{"compound": "amorphous Si2N2O with 1.7 NH2, 3.4 OH and 3.4 NH per nm²", "system": "etch step (*NH)(*O)SiF2 + HF(g) + H2O(g) → (*O)SiF3···*NH2 + H2O(g) (HF adding across the Si-N back bond, with H2O as the proton's relay; once the site has reacted with 1 HF), at the Si that starts bonded to F at 1.58, F at 1.60, O at 1.62 and N at 1.68 Å, 1.18 nm² cell", "method": "r²SCAN+rVV10", "remark": "one patch of a glass that a learned potential made; one site of one small amorphous model; the surface is metastable, as it has a lower form", "change in zero-point energy from the adsorbed reactant to the transition state [eV]": 0.04, "ΔZPE for co-adsorption of both molecules prior to reaction [eV]": 0.13}
{"compound": "Ge(001)-2x1:H", "system": "reaction Si2H6(g) + H* → Si2H5* + H2(g) (exchange with a surface group; the molecule's Si atom gives one of its own H atoms to the leaving group, and takes the surface's) at a surface Ge atom, 2.56 nm² supercell", "method": "r²SCAN+rVV10", "difference in zero-point energy between the transition state and the adsorbed state [eV]": -0.11, "difference in zero-point energy between the transition state and the separated reactants [eV]": -0.08, "change in zero-point energy on adsorption, before reaction [eV]": 0.04, "ZPE contribution to the overall reaction energy, with reactants and products both at infinite separation [eV]": -0.10}
{"compound": "α-cristobalite SiO2(101) with 4.9 single silanols per nm²", "system": "etch step (*CH2)(*O)2SiF + HF(g) + NH3(g) → (*O)2SiF2 + *CH3 + NH3(g) (HF breaking the Si-C back bond, with NH3 as the proton's relay; CH2 in place of one of the site's O neighbours), 1.63 nm² cell", "method": "r²SCAN+rVV10", "ZPVE correction to the activation barrier from the adsorbed state [eV]": -0.02, "ΔZPE‡ (separated reactants → TS) [eV]": 0.14, "ΔZPE for co-adsorbing both reactant molecules prior to reaction [eV]": 0.16, "ZPE(separated products) − ZPE(separated reactants) [eV]": 0.13}
{"compound": "bare monoclinic ZrO2(-111)", "system": "reaction Zr(NMe2)4 → Zr(NMe2)3* + NMe2* (dissociative adsorption), 1.33 nm² cell", "method": "r²SCAN+rVV10", "remark": "other bonds change too; the saddle covers only a later part of the step", "ZPE(TS) − ZPE(adsorbed reactants) [eV]": -0.03, "zero-point vibrational energy (ZPVE) correction to the transition state energy with respect to the isolated reactants [eV]": -0.04}